[mBJ] double perovskite YBa2SbO6: electron effective mass m* = 0.54 m_0
[rVV10] C4H12F4O2Se2Sn2 (P-1), -1.2% uniaxial strain along [100]: electron effective mass m* = 1.25 m_0
[PBEsol] Mg2ZrTiO6 (R3), -1.2% biaxial strain in the (11-20) plane (remark: doubtful): electron effective mass m* = 3.72 m_0
[HSE06] Pb2MgSe3 (Immm), +3% biaxial strain in the (001) plane, other dimensions held: electron effective mass m* = 0.21 m_0
[LDA+SOC] ordered W0.5Mo0.5O3, 2D form, biaxial strain ε∥ = +0.8%: electron effective mass m* = 0.64 m_0
[r²SCAN+D3(BJ)-ATM] trigonal Ca6SO2Br6 (P-31m, trigonal), with the lattice vectors of Ca6SO2Cl6: electron effective mass m* = 0.69 m_0
[LDA] orthorhombic PbClI (Pnma, orthorhombic): electron effective mass m* = 0.36 m_0
[SCAN+rVV10] 2H-cuprous aluminate, +1% (10-10) biaxial strain: electron effective mass m* = 0.69 m_0
[r²SCAN] MgLu2O4 (Cmce): electron effective mass m* = 0.38 m_0
[r²SCAN] triclinic Cd4Rb3CsO2Te4 (P1, triclinic): electron effective mass m* = 0.21 m_0
[r²SCAN] Ag3TlZrS4 (P-43m), on the lattice of Ag3TlTiS4: electron effective mass m* = 0.64 m_0
[PBEsol] GaInSSe, 2D form, biaxial strain ε∥ = -0.75%: electron effective mass m* = 0.30 m_0
[r²SCAN+rVV10] orthorhombic mercury(II) chloride (Cmc2_1, orthorhombic): electron effective mass m* = 0.52 m_0
[PBEsol] trigonal Zn7SrO8 (P3m1, trigonal): electron effective mass m* = 0.16 m_0
[LDA] trigonal Al3Ga5Se7S (P3m1, trigonal), at a pressure of 2 GPa (remark: doubtful): electron effective mass m* = 0.20 m_0
[rev-vdW-DF2] SnPtS4 (C2/m): electron effective mass m* = 0.58 m_0
[HSE06] LiYbTe2 (R-3m): electron effective mass m* = 0.36 m_0
[PBEsol] monoclinic Nb2Mg3S8 (C2/m, monoclinic) (remark: doubtful): electron effective mass m* = 1.83 m_0
[HSE06+D3] monoclinic PS3F (Pc, monoclinic), +3.6% (100) biaxial strain: electron effective mass m* = 1.53 m_0
[HSE06] triclinic Tl2GeSe3 (P-1, triclinic), -0.75% (001) biaxial strain: electron effective mass m* = 0.40 m_0
[EV93] orthorhombic Zn2PbMgTe4 (Amm2, orthorhombic), with the lattice vectors of MgCdZn2Te4: electron effective mass m* = 0.22 m_0
[rev-vdW-DF2] tetragonal phosphonium bromide (P4/nmm, tetragonal): electron effective mass m* = 0.45 m_0
[HSE06] tetragonal VTaCu6Te8 (P-4m2, tetragonal): electron effective mass m* = 1.63 m_0
[r²SCAN] rhombohedral Ge3AsO4F3 (R3, rhombohedral), at a pressure of 2 GPa: electron effective mass m* = 1.01 m_0